Computed values

Formula  Symmetry  Case  Functional  Remark  Result
IrCuAl₄  I422  neutral V(Cu) defect, supercell size: 24 atoms, reference: pure elements  PBEsol  -  defect formation energy 1.12 eV
ordered KAu₄Sn₀.₅Ge₁.₅  Fmm2  -  PBE  -  N(E) within ~0.4 eV of E_F 0.326 states/eV per atom
BaPtSb  P6̄m2  neutral V(Pt) defect, calculated in a cell of 24 atoms  LAK  doubtful  N(E) within ~0.4 eV of E_F 0.511 states/eV per atom
TiMoN2  P-3m1  (10-10) surface, 7.4 Å film  PBEsol  -  mean nearest-neighbour distance 2.069 angstrom; separation of the film's two opposite outermost atomic planes 6.122 angstrom; closest atom–atom distance 1.985 angstrom